Simulation summary

rhombohedral Ca2 O6 Pb1 Zr1 (space group R3) by DFT-r2SCAN -> bulk modulus B 141 GPa
monoclinic ordered Hf0.5Zr0.5S3 (space group Pm) by PET-MAD-S 1.6+D3(BJ) (machine-learned potential) -> bulk modulus B 39 GPa
tetragonal Bi4 Ca4 Cs2 K1 Rb1 (space group I4mm) by DFT-HSE06 -> bulk modulus B 17 GPa
perovskite KTO by DFT-PBEsol -> bulk modulus B 202 GPa; vs measured: bulk modulus = 230 GPa
monoclinic Au2 Ge2 Rh2 S3 Se5 (space group Cm) by MACE-MPA-0 (machine-learned potential) -> bulk modulus B 79 GPa
tetragonal Al1 Mo2 W1 (space group P4/mmm) by DFT-HSE06 -> bulk modulus B 249 GPa
monoclinic ordered AlAs0.6Sb0.4 (space group Cm) by DFT-PBEsol -> bulk modulus B 64 GPa
rhombohedral C2 Ti2 W1 (space group R3m) by PET-OMat-S (machine-learned potential) -> bulk modulus B 227 GPa
triclinic Cs1 Fr3 H4 O4 (space group P1) by DFT-r2SCAN -> bulk modulus B 20 GPa
monoclinic Ba4 Ge9 Si1 Sn2 (space group Cm) by PET-MAD-S 1.6 (machine-learned potential) -> bulk modulus B 33 GPa
Pt12Co2Ni (space group I4/m) by EAM (force field) -> bulk modulus B 284 GPa
Li2Ba2SbBi (space group P-6m2) by PET-OMat-S (machine-learned potential) -> bulk modulus B 27 GPa
monoclinic Sb2 Te5 (space group C2/m) by rev-vdW-DF2 -> bulk modulus B 15 GPa
orthorhombic Ca1 Ga4 Ni1 (space group Pmma) by DFT-PBEsol -> bulk modulus B 73 GPa
Na3TeF (space group Pm-3m) by DFT-PBEsol -> bulk modulus B 32 GPa
cubic Al1 Pt1 Ta1 (space group F-43m) by DFT-r2SCAN -> bulk modulus B 190 GPa
NiAg8In5 (space group Amm2) by DFT-PBEsol -> bulk modulus B 98 GPa
tetragonal Hf1 P3 Y2 (space group I4/mmm) by DFT-PBEsol -> bulk modulus B 110 GPa
rhombohedral C2 Cr1 Ta1 V1 (space group R3m) by DFT-PBEsol -> bulk modulus B 274 GPa
tetragonal Ca1 Cu1 Ru1 Si2 (space group I-4m2) by PET-MAD-S 1.6 (machine-learned potential) -> bulk modulus B 108 GPa
tetragonal Cr2 Mn3 V1 (space group P4/mmm) by PET-OMat-S (machine-learned potential) -> bulk modulus B 197 GPa
monoclinic Al2 As5 Ga2 In3 P2 (space group Cm) by DFT-r2SCAN -> bulk modulus B 69 GPa
tetragonal Cd1 Hg1 Te4 Zn2 (space group I-42m) by Stillinger-Weber (force field) -> bulk modulus B 47 GPa
orthorhombic In1 Mg4 Ti1 (space group Amm2) by SevenNet-l3i5 (machine-learned potential) -> bulk modulus B 38 GPa